Computed values

Compound, System, Theory, Remark, "Bond strength (BDE, 0 K) [eV]"
gas-phase dissociation Y(NHMe)3 → Y(NHMe)2 + NHMe, -, PBE0-D3(BJ)//ωB97X-D3(BJ), not checked against measurements, 3.63
gas-phase dissociation SiF4(NHMe2) → SiF4 + HNMe2, -, CCSD(T)//ωB97X-D3(BJ), not checked against measurements, 0.52
dissociation of gaseous Mn(SiH3)(CO)5 into Mn(SiH3)(CO)4 and CO, -, PBE0-D3(BJ)//ωB97X-D3(BJ), not checked against measurements, 1.96
the gas-phase dissociation PH2(NiPr2) → PH2 + NiPr2, -, CCSD(T)//ωB97X-D3(BJ), not checked against measurements, 2.72
the gas-phase dissociation AlCl2(dmae) → AlCl2 + dmae, dmae: 2-dimethylaminoethoxo, CCSD(T)//ωB97X-D3(BJ), not checked against measurements, 6.31
gas-phase dissociation CoCp(C2Me2) → Co(C2Me2) + Cp, C2Me2: 2-butyne, ωB97M-V//ωB97X-D3(BJ), not checked against measurements; a ground state's spin is unsure, 4.14
gas-phase dissociation TeMe(NHtBu) → TeMe + NHtBu, -, r2SCAN-D4//ωB97X-D3(BJ), not checked against measurements, 1.84
gas-phase reaction CoCl2(C4H8O) → CoCl(C4H8O) + Cl, thf: tetrahydrofuran, r2SCAN-D4//ωB97X-D3(BJ), not checked against measurements, 3.83
dissociation of gaseous Mn(NH2)(CO)3 into Mn(NH2)(CO)2 and CO, -, r2SCAN-D4//ωB97X-D3(BJ), not checked against measurements; a ground state's spin is unsure, 1.88
dissociation of gaseous Cr(C2H4)(CO)5 into Cr(C2H4)(CO)4 and CO, -, B2GP-PLYP-D3(BJ)//ωB97X-D3(BJ), not checked against measurements, 1.62
gas-phase dissociation AsMe2(NEt2) → AsMe(NEt2) + CH3, -, PBE0-D3(BJ)//ωB97X-D3(BJ), not checked against measurements, 2.50
gas-phase dissociation Ti(SiMe3)(OMe)3 → Ti(SiMe3)(OMe)2 + OCH3, -, PBE0-D3(BJ)//ωB97X-D3(BJ), not checked against measurements, 4.32
the gas-phase dissociation GaH2(hmds) → GaH(hmds) + H, hmds: bis(trimethylsilyl)amido, PBE0-D3(BJ)//ωB97X-D3(BJ), not checked against measurements, 3.23
gas-phase dissociation Pt(CO)3(PMe3) → Pt(CO)2(PMe3) + CO, -, r2SCAN-D4//ωB97X-D3(BJ), not checked against measurements, 1.01
gas-phase dissociation BMe2(CH2Ph) → BMe2 + CH2Ph, -, CCSD(T)//ωB97X-D3(BJ), not checked against measurements, 3.93
gas-phase dissociation V(NtBu)H3 → V(NtBu)H2 + H, -, CCSD(T)//ωB97X-D3(BJ), not checked against measurements; some of this molecule's thresholds have a large triples correction, 2.52
dissociation of gaseous MnCl(CO)3 into MnCl(CO)2 and CO, -, CCSD(T)//ωB97X-D3(BJ), not checked against measurements; some of this molecule's thresholds have a large triples correction, 1.26
the gas-phase dissociation HfF4(OH2) → HfF4 + H2O, -, CCSD(T)//ωB97X-D3(BJ), not checked against measurements, 0.74
gas-phase dissociation BH(iPr)2 → BH(iPr) + iPr, -, B2GP-PLYP-D3(BJ)//ωB97X-D3(BJ), not checked against measurements, 4.05
gas-phase dissociation CoCp(NCMe) → Co(NCMe) + Cp, NCMe: acetonitrile, ωB97M-V//ωB97X-D3(BJ), not checked against measurements; a ground state's spin is unsure; spin-contaminated, 3.77
gas-phase dissociation Cr(CO)4(PMe3) → Cr(CO)4 + PMe3, -, r2SCAN-D4//ωB97X-D3(BJ), not checked against measurements, 2.04
gas-phase dissociation Ga(OH)(Me-amd)2 → Ga(OH)(Me-amd) + Me-amd, "Me-amd: N,N'-dimethylacetamidinato", B2GP-PLYP-D3(BJ)//ωB97X-D3(BJ), not checked against measurements, 3.90